{"formula": "B19 MoIr", "sg": "No. 51", "xc": "DFT-r2SCAN", "net magnetic moment μ [μB per atom]": 0.00}
{"formula": "Sb₃Te₂", "sg": "No. 166", "xc": "DFT-r2SCAN", "net magnetic moment μ [μB per atom]": 0.00}
{"formula": "Pt₆B", "sg": "No. 15", "xc": "DFT-r2SCAN", "net magnetic moment μ [μB per atom]": 0.00}
{"formula": "ZrV₂O₆", "sg": "No. 8", "xc": "DFT-r2SCAN", "remark": "the magnetic order is undecided", "net magnetic moment μ [μB per atom]": 0.22}